Y5C3 [R-3m] was studied in DFT-r2SCAN (remark: the magnetic order is undecided), where its magnetization M equals 0.2 Bohr magnetons per atom.

Be1 Ge1 Li2 [F-43m] was studied in r²SCAN+rVV10, where its magnetization M equals 0.0 Bohr magnetons per atom.

Co3InSnS2 [R-3m] was studied in DFT-r2SCAN, where its magnetization M equals 0.0 Bohr magnetons per atom.

Dy1 Fe4 Te4 [Cmmm] was studied in DFT-r2SCAN (remark: 4f moments left out), where its magnetization M equals 0.0 Bohr magnetons per atom.